Computed values

ZrTa₅C₆ (P3̄m1, trigonal), uniaxial strain ∥ [112̄0]: +1%; PET-OMat-S (machine-learned potential); energy relative to the unstrained cell 1.458 meV/atom; uniaxial stress, positive in tension 4.063 GPa
half-Heusler ZrPdSn, (111) plane strained biaxially by +1.5%, remaining dimensions unchanged; GGA-PBE; energy relative to the unstrained cell 8.169 meV/atom; mean in-plane stress, positive in tension 3.869 GPa